Computed values

Q: What does r2SCAN meta-GGA give for TaCrSiC₃ (P3m1)?
A: The magnetic moment per atom is 0.40 μB/atom.

Task: estimate the HSE06 hybrid DFT result for BaTiMnP2O (Pmmm) (on the lattice of BaTiMnAs2O).
Answer: magnetic moment per atom 0.79 μB/atom

Task: estimate the r2SCAN meta-GGA result for Zr₂VAl₃ intermetallic (R3̄m) (uniaxially strained by +2.4% along [0001], zero transverse strain).
Answer: magnetic moment per atom 0.22 μB/atom

Q: What does vdW-DF-C09 give for FeB (iron boride) (Cmcm)?
A: The magnetic moment per atom is 0.73 μB/atom.
Measurements on FeB (Pnma) find a saturation moment per atom of 0.56 μB (extrapolated to 0 K).

Task: estimate the PBEsol+U result for Eu₃MgSe₂Te₂ (R3m).
Answer: magnetic moment per atom 2.62 μB/atom

Task: estimate the r2SCAN meta-GGA result for VPd3 (Pm-3m) (remark: not the ground state; doubtful).
Answer: magnetic moment per atom 0.34 μB/atom

Task: estimate the r2SCAN meta-GGA result for SrPbFeTaO6 (F-43m) (remark: not the ground state).
Answer: magnetic moment per atom 0.50 μB/atom

Task: estimate the WC result for Mn₂RhGe (manganese rhodium germanide) (P4/mmm) (remark: doubtful: the result may owe much to the strain of another method's geometry).
Answer: magnetic moment per atom 1.51 μB/atom

Task: estimate the r2SCAN meta-GGA result for FePdRhGe (iron palladium rhodium germanide) (F4̄3m).
Answer: magnetic moment per atom 0.88 μB/atom

Task: estimate the vdW-DF2 result for MnPtO₃ (manganese platinum oxide) (R3̄).
Answer: magnetic moment per atom 0.00 μB/atom

Q: What does r2SCAN meta-GGA give for NiZrO₃ (nickel zirconium oxide) (R3̄)?
A: The magnetic moment per atom is 0.40 μB/atom.

Q: What does r2SCAN meta-GGA give for TiFe4Au (F-43m) (remark: doubtful)?
A: The magnetic moment per atom is 1.48 μB/atom.